At the DFT-r2SCAN level, cubic V3Ru in Fm-3m shows an ε″ (interband, 0.5 eV) of 74, an ε″ (interband, 0.75 eV) of 70, an ε″ (interband, 1 eV) of 67, an ε″ (interband, 1.25 eV) of 47, an ε″ (interband, 1.5 eV) of 38 and an ε″ (interband, 2 eV) of 34. According to DFT-r2SCAN, cubic Sc2AuIn in Fm-3m has an ε″ (interband, 0.5 eV) of 28, an ε″ (interband, 0.75 eV) of 14, an ε″ (interband, 1 eV) of 18, an ε″ (interband, 1.25 eV) of 13, an ε″ (interband, 1.5 eV) of 13 and an ε″ (interband, 2 eV) of 12. According to DFT-r2SCAN, tetragonal Pt4In in I4/m has an ε″ (interband, 0.5 eV) of 79, an ε″ (interband, 0.75 eV) of 55, an ε″ (interband, 1 eV) of 46, an ε″ (interband, 1.25 eV) of 38, an ε″ (interband, 1.5 eV) of 37 and an ε″ (interband, 2 eV) of 27. According to DFT-r2SCAN, monoclinic Sm2RuGe2 in C2/m has an ε″ (interband, 3 eV) of 14 and an ε″ (interband, 5 eV) of 9.7. At the DFT-r2SCAN level, tetragonal HfTa2Si2 in P4/mbm shows an ε″ (interband, 3 eV) of 15 and an ε″ (interband, 5 eV) of 12. According to DFT-r2SCAN, Li2ZrP2 in P-3m1 has an ε″ (interband, 3 eV) of 4.4 and an ε″ (interband, 5 eV) of 9.8. At the r2SCAN+rVV10 level, Y2ZnBi4 in P-4m2 shows an ε″ (interband, 0.5 eV) of 46, an ε″ (interband, 0.75 eV) of 21, an ε″ (interband, 1 eV) of 17, an ε″ (interband, 1.25 eV) of 15, an ε″ (interband, 1.5 eV) of 16 and an ε″ (interband, 2 eV) of 18. According to DFT-r2SCAN, monoclinic BaNi2Ge2 in C2/m has an ε″ (interband, 3 eV) of 8.1 and an ε″ (interband, 5 eV) of 6.7. At the DFT-r2SCAN level, tetragonal Fe3Ir in P4/mmm shows an ε″ (interband, 3 eV) of 18 and an ε″ (interband, 5 eV) of 7.3. According to DFT-r2SCAN, monoclinic Hf2RuAu6 in C2/m has an ε″ (interband, 3 eV) of 19 and an ε″ (interband, 5 eV) of 8.6. According to DFT-r2SCAN, Mg2Ag3Au2 in C2/m has an ε″ (interband, 3 eV) of 4.9 and an ε″ (interband, 5 eV) of 3.7. According to DFT-r2SCAN, orthorhombic Sc2GeSe in Pmmn has an ε″ (interband, 3 eV) of 11 and an ε″ (interband, 5 eV) of 7.0. At the DFT-r2SCAN level, orthorhombic Y3CuAu3 in Imm2 shows an ε″ (interband, 0.5 eV) of 68, an ε″ (interband, 0.75 eV) of 49, an ε″ (interband, 1 eV) of 43, an ε″ (interband, 1.25 eV) of 35, an ε″ (interband, 1.5 eV) of 27 and an ε″ (interband, 2 eV) of 13. At the r2SCAN+rVV10 level, trigonal PdSeS in P3m1 shows an ε″ (interband, 0.5 eV) of 25, an ε″ (interband, 0.75 eV) of 42, an ε″ (interband, 1 eV) of 63, an ε″ (interband, 1.25 eV) of 41, an ε″ (interband, 1.5 eV) of 32 and an ε″ (interband, 2 eV) of 29. According to DFT-r2SCAN, Ba2PtAu in P21/m has an ε″ (interband, 0.5 eV) of 8.6, an ε″ (interband, 0.75 eV) of 6.7, an ε″ (interband, 1 eV) of 6.7, an ε″ (interband, 1.25 eV) of 6.3, an ε″ (interband, 1.5 eV) of 5.2 and an ε″ (interband, 2 eV) of 13. At the DFT-r2SCAN level, orthorhombic ScAu2Si in Cmcm shows an ε″ (interband, 0.5 eV) of 16, an ε″ (interband, 0.75 eV) of 14, an ε″ (interband, 1 eV) of 16, an ε″ (interband, 1.25 eV) of 24, an ε″ (interband, 1.5 eV) of 21 and an ε″ (interband, 2 eV) of 23. At the DFT-r2SCAN level, tetragonal Ba2Pt3AgZn4 in P-4m2 shows an ε″ (interband, 3 eV) of 9.2 and an ε″ (interband, 5 eV) of 3.8. At the DFT-r2SCAN level, hexagonal LaZrAu2Ga2 in P-6m2 shows an ε″ (interband, 3 eV) of 14 and an ε″ (interband, 5 eV) of 9.8. According to DFT-r2SCAN, orthorhombic VCr3 in Cmcm has an ε″ (interband, 3 eV) of 29 and an ε″ (interband, 5 eV) of 11. According to DFT-r2SCAN, orthorhombic Y2AuGe3 in Fmmm has an ε″ (interband, 0.5 eV) of 56, an ε″ (interband, 0.75 eV) of 25, an ε″ (interband, 1 eV) of 23, an ε″ (interband, 1.25 eV) of 27, an ε″ (interband, 1.5 eV) of 29 and an ε″ (interband, 2 eV) of 24. At the DFT-r2SCAN level, orthorhombic Ti2Cu3Ga3 in Pmmm shows an ε″ (interband, 3 eV) of 14 and an ε″ (interband, 5 eV) of 12. At the DFT-r2SCAN level, Ta2W3Mo in Cmmm shows an ε″ (interband, 0.5 eV) of 43, an ε″ (interband, 0.75 eV) of 33, an ε″ (interband, 1 eV) of 28, an ε″ (interband, 1.25 eV) of 30, an ε″ (interband, 1.5 eV) of 29 and an ε″ (interband, 2 eV) of 20. At the DFT-r2SCAN level, monoclinic WNi2RhPt in P2_1/m shows an ε″ (interband, 0.5 eV) of 102, an ε″ (interband, 0.75 eV) of 68, an ε″ (interband, 1 eV) of 54, an ε″ (interband, 1.25 eV) of 46, an ε″ (interband, 1.5 eV) of 44 and an ε″ (interband, 2 eV) of 37. At the DFT-r2SCAN level, monoclinic Sc5S2 in C2/c shows an ε″ (interband, 0.5 eV) of 56, an ε″ (interband, 0.75 eV) of 40, an ε″ (interband, 1 eV) of 28, an ε″ (interband, 1.25 eV) of 22, an ε″ (interband, 1.5 eV) of 16 and an ε″ (interband, 2 eV) of 12.